Computed values

Formula, Case, Theory, Remark, Result
"freestanding ZrO₂ membrane with (001) faces and 8 cation layers, derived from the polar oIII polymorph (Pca2_1)", "polar axis c, with 1 × (OH⁻ added on the positive face and H⁺ added on the negative face) per 27 Å² cell", r2SCAN on r2SCAN+rVV10 geometries, "not checked against measurements; rough, as the bare film leaves this phase", "energy change from the bare film (per pair of charges put on the faces, taking up H2O, negative if favorable) -0.492 eV"
a free-standing (010) film of 6 cation layers cut from non-polar orthorhombic (Pbcn) Hf0.5Zr0.5O2, "indexed on a 4.9 × 5.7 × 5.2 Å cell, Hf and Zr in alternate planes, with 2 H2O taken up on each face per 26 Å² cell", one-shot HSE06 on r2SCAN+rVV10 orbitals and geometries, the same calculation in r2SCAN+rVV10 missed its lab check; the bare film is only metastable; it may have no barrier to the lower form; only metastable, "energy change from the bare film (per H2O taken up, negative if favorable) -1.081 eV"
"freestanding HfO₂ membrane with (101) faces and 8 cation layers, derived from the polar oIII polymorph (Pca2_1)", "polar axis c, with 2 × (OH⁻ added on the positive face and H⁺ added on the negative face) per 36 Å² cell", r2SCAN+rVV10, not checked against measurements; includes the effect of the field from its faces' net charge; the bare film is only metastable, "energy change from the bare film (per pair of charges put on the faces, taking up H2O, negative if favorable) -2.528 eV"